DFT results

We ran PBEsol on As2GaIn2P(010) (space group Imm2, orthorhombic) (t_film = 4.2 Å) and found that its mean distance to the nearest neighbour is 2.468 Å, its distance between the film's outermost nuclei is 3.615 Å and its shortest distance between two atoms is 2.386 Å.

We ran PBEsol on anatase O2Ti(110) (space group I41/amd, tetragonal) (t_film = 9.3 Å) and found that its mean distance to the nearest neighbour is 1.859 Å, its distance between the film's outermost nuclei is 8.277 Å and its shortest distance between two atoms is 1.781 Å.

When the (001) surface of rutile VO2 (space group P42/mnm) (7.1 Å film) is calculated with PBE, the mean distance to the nearest neighbour is 1.836 Å, the distance between the film's outermost nuclei is 5.668 Å and the shortest distance between two atoms is 1.771 Å.

We ran r2SCAN on Al2NiRh(110) (space group P4/mmm, tetragonal) (t_film = 8.3 Å) and found that its mean distance to the nearest neighbour is 2.467 Å, its distance between the film's outermost nuclei is 6.357 Å and its shortest distance between two atoms is 2.392 Å.